Formula	Symmetry	Functional	B0 [GPa]
RbPbIrH6	P3m1	PBEsol	19
YSc2S3	P-3m1	PBEsol	107
Cd3SnSe2Te2	Fmm2	PBEsol	50
Mo3SSe3Te2	P3m1	rVV10	44
Hf2InN	R3m	PET-OMat-S (machine-learned potential)	140
Sn4S3Se3Te2	P3m1	rVV10	34
EuFeCoP2	I-4m2	PBEsol	103
TiCoIrAl	Pmmm	PET-OMat-S (machine-learned potential)	187